Calculated properties

Q: What does r²SCAN give for cubic FeRbF3?
A: The maximum local magnetic moment is 3.41 μB, the magnetic polarization J is 0.00 T and the FM stabilisation energy against the most favourable competing order is -70 meV per magnetic atom.
In experiments on it, the ordered moment is 4.6 μB (for Fe). In experiments on FeRbF3 (phase not stated), the saturation moment per atom is 0.103 μB (1.46 K, weak spontaneous moment).

Q: What does r²SCAN give for ReThSi3 (I4mm, No. 107)?
A: The E_f is -0.50 eV per atom.

Task: estimate the GGA-PBE result for LaOsIrB2 (Fdd2).
Answer: calculated VBM–CBM gap 0.00 eV

Q: What does r²SCAN give for IrNi2W (Pmmn, No. 59)?
A: The bulk modulus is 297 GPa.

Task: estimate the GGA-PBE result for BaReN3 (Pbcm).
Answer: net magnetization 0.00 μB per atom

Task: estimate the r²SCAN result for Sc4IrPt6Ga6 (Im-3m).
Answer: calculated VBM–CBM gap 0.00 eV

Task: estimate the r²SCAN result for InTiNi2 (Fm-3m, No. 225).
Answer: shear modulus 51 GPa and Young's modulus 139 GPa

Task: estimate the r²SCAN+D4 result for P3O4F5 (P1, No. 1).
Answer: theoretical density 2.45 g cm⁻³ and E_compound − E_competing phases 36 meV per atom

Task: estimate the r²SCAN result for BiLu2O2 (I4/mmm, No. 139).
Answer: E_f -2.87 eV per atom

Q: What does r²SCAN give for Co2FeMnP4 (Pmc2_1, No. 26)?
A: The net magnetization is 0.17 μB per atom.

Task: estimate the HSE result for Cu2Ga4Te7 (C2).
Answer: calculated smallest direct band-gap energy E_g,dir 1.39 eV
In the lab, Cu2Ga4Te7 (sphalerite, F-43m) shows an optical gap of 1.04 eV (300 K, absorption).

Q: What does r²SCAN give for SrMnO3 (Pm-3m)?
A: The maximum local magnetic moment is 2.39 μB, the magnetic polarization J is 0.00 T and the FM stabilisation energy against the most favourable competing order is -102 meV per magnetic atom.
When SrMnO3 (Pm-3m) is measured, the ordered moment is 2.6 μB (cubic, for Mn, 77 K).

Q: What does r²SCANh give for NbZrO3N (P2_1, No. 4)?
A: The cell volume per atom is 11.2 Å3/atom.

Q: What does r²SCAN give for CoO2H (Fdd2, No. 43)?
A: The calculated smallest direct band-gap energy E_g,dir is 1.58 eV.

Q: What does r²SCAN+rVV10 give for FeLi3N2 (I-42d, No. 122)?
A: The cell volume per atom is 8.9 Å3/atom.

Task: estimate the r²SCAN+U result for NaV4O5 (Cm).
Answer: cell volume per atom 10.3 Å3/atom

Task: estimate the diffusion Monte Carlo on cohesion (with LDA's fixed nodes) result for Mg5I2O12 (R-3, No. 148).
Answer: atomisation energy per atom calculated with diffusion QMC 4.02 eV per atom

Task: estimate the r²SCAN result for Be2Cr Laves phase.
Answer: theoretical density 4.09 g cm⁻³, E_compound − E_competing phases 12 meV per atom and cohesive energy per atom 3.96 eV per atom
Experiment gives it a density of 4.245 g/cm³ (X-ray density).

Task: estimate the DD-r²SCANH with spin-orbit coupling result for LiRbSi2O5 (P2_1, No. 4).
Answer: calculated VBM–CBM gap 9.12 eV

Q: What does r²SCAN+U give for Mo2Y2O5 (P4_2/m, No. 84)?
A: The net magnetization is 0.00 μB per atom.

Q: What does r²SCAN give for PtLaSrH5 (P-6m2, No. 187)?
A: The calculated VBM–CBM gap is 1.41 eV.

Task: estimate the HSE result for Na2AgP (P63/mmc).
Answer: E_f -0.33 eV per atom

Task: estimate the r²SCANh result for LuCsO2 (P4/nmm, No. 129).
Answer: cell volume per atom 20.8 Å3/atom

Task: estimate the r²SCAN result for AuFeSe2 (Pna2_1, No. 33).
Answer: net magnetization 0.00 μB per atom